Simulation summary

Within DFT-PBEsol, tetragonal Nb5V2 (I4/mmm) (-3.6% (001) biaxial strain, out-of-plane dimension fixed) is found to have a strain-induced change in total energy of 60.33 meV atom⁻¹ and a mean biaxial stress (tension positive) of -17.32 GPa.